Computed values

| Formula | Space group | Case | Theory | Result |
|---|---|---|---|---|
| wurtzite InSb | P63mc | +1% biaxial strain in the (10-10) plane | DFT (PBE) | E_strained − E_unstrained 1.517 meV atom⁻¹; average in-plane stress (tensile positive) 0.701 GPa |
| MgZnSiO₄ | No. 24 | shear strain of +4.5% between the [010] and [100] directions | SevenNet-l3i5 (machine-learned potential) | E_strained − E_unstrained 4.717 meV atom⁻¹; shear stress τ 2.856 GPa |
| HT-clinoenstatite MgSiO₃ | - | (001) plane strained biaxially by +1.5%, remaining dimensions unchanged | rigid-ion Morse (force field) | E_strained − E_unstrained 2.833 meV atom⁻¹; average in-plane stress (tensile positive) 2.595 GPa |
| RuCoCuAl₃ | No. 38 | [100] axis strained uniaxially by -2.4% | CHGNet 0.3.0 (machine-learned potential) | E_strained − E_unstrained 2.100 meV atom⁻¹; σ (uniaxial, tension positive) -2.179 GPa |